First-principles data

AlBPSb (Pm, no. 6) | r²SCAN | shortest center-to-vertex distance in the B coordination polyhedron: 1.968 Å | longest center-to-vertex distance in the B coordination polyhedron: 2.302 Å
BF2 (P21/c, no. 14) | HSE06+D3 | shortest center-to-vertex distance in the B coordination polyhedron: 1.320 Å | longest center-to-vertex distance in the B coordination polyhedron: 1.328 Å